Computed values

## a free-standing (111) film of 5 cation layers cut from polar orthorhombic (Pca21) HfO2, polar axis c, with 2 × (O replaced by NH) on each face per 45 Å² cell
r2SCAN+rVV10 results
remark: the same calculation in HSE06 missed its lab check; sensitive to the arrangement of H; the k-mesh can miss a band edge
ionisation energy (from the bulk band edge, polarization's positive face): 5.32 eV
ionisation energy (from the bulk band edge, polarization's negative face): 6.81 eV

## a free-standing (100) film of 6 cation layers cut from polar orthorhombic (Pca21) ZrO2, polar axis c, with 2 × (O added as a peroxide) on each face per 26 Å² cell
one-shot HSE06 on r2SCAN+rVV10 orbitals and geometries results
remark: this method missed its lab check; the k-mesh can miss a band edge
ionisation energy (from the bulk band edge, mean of both faces): 9.75 eV

## a free-standing (-111) film of 2 cation layers cut from monoclinic (P21/c) Hf0.5Zr0.5O2, Hf and Zr in alternate planes, bare
HSE06 on r2SCAN+rVV10 geometries results
remark: not checked against measurements; the k-mesh can miss a band edge
ionisation energy (face with the higher vacuum level): 7.51 eV
ionisation energy (face with the lower vacuum level): 7.45 eV
electron affinity (face with the higher vacuum level): 2.15 eV
electron affinity (face with the lower vacuum level): 2.09 eV
calculated band gap (counting any surface states): 5.35 eV

## isolated ZnO(0001) slab of 3 cation planes built from the P6_3mc wurtzite phase, 2×2 periodicity, ion pairs adsorbed at 2 per 36 Å², OH⁻ on the positive side and H⁺ on the negative side
HSE06 on r2SCAN+rVV10 geometries results
remark: this method missed its lab check; sensitive to the arrangement of H; the k-mesh can miss a band edge
ionisation energy (from the bulk band edge, polarization's positive face): 4.92 eV
ionisation energy (from the bulk band edge, polarization's negative face): 5.86 eV

## a free-standing (100) film of 6 cation layers cut from rutile (P42/mnm) TiO2, at -2% biaxial strain, bare
r2SCAN+rVV10 results
remark: not checked against measurements; the k-mesh can miss a band edge
ionisation energy (mean of both faces): 8.05 eV
electron affinity (mean of both faces): 5.41 eV
calculated band gap (counting any surface states): 2.65 eV

## a free-standing (0001) film of 6 cation layers cut from layered hexagonal (P63/mmc) GaN, indexed on a 3.3 × 3.3 × 4.7 Å cell, bare
one-shot HSE06 on r2SCAN+rVV10 orbitals and geometries results
remark: not checked against measurements; the k-mesh can miss a band edge
ionisation energy (mean of both faces): 5.83 eV
electron affinity (mean of both faces): 2.93 eV
calculated band gap (counting any surface states): 2.89 eV

## (001)-oriented freestanding β-Ga2O3 (C2/m) film 6 cation layers thick, indexed on a 12.2 × 3.0 × 5.8 Å cell, 2×1 cell, with 1 × (O replaced by 2 Cl) on each face per 37 Å² cell
r2SCAN+rVV10 results
remark: not checked against measurements; the k-mesh can miss a band edge
ionisation energy (mean of both faces): 6.92 eV
electron affinity (mean of both faces): 4.74 eV
calculated band gap (counting any surface states): 2.18 eV

## unsupported 8-cation-layer slab model of the (01-12) surface of α-Al2O3 (corundum, R-3c), planes indexed using lattice constants 4.8, 4.8, 13.0 Å, after adsorption of 1 H2O on each face of the 24 Å² cell
one-shot HSE06 on r2SCAN+rVV10 orbitals and geometries results
remark: not checked against measurements; sensitive to the arrangement of H; the k-mesh can miss a band edge
ionisation energy (mean of both faces): 7.44 eV
electron affinity (mean of both faces): 1.17 eV
calculated band gap (counting any surface states): 6.27 eV

## freestanding (101)-oriented tetragonal HfO2 (P42/nmc) thin film with a thickness of 6 cation layers, indexed on a 3.6 × 3.6 × 5.2 Å cell, 1×2 cell, bare, doped with 2 La for Hf and 1 O vacancy per 89 Å² cell, dopants in the outermost cation layer
r2SCAN+rVV10 results
remark: not checked against measurements; the doped film is only metastable; the k-mesh can miss a band edge
ionisation energy (face near the dopants): 6.55 eV
ionisation energy (far face): 7.17 eV
electron affinity (face near the dopants): 1.70 eV
electron affinity (far face): 2.31 eV
calculated band gap (counting any surface states): 4.85 eV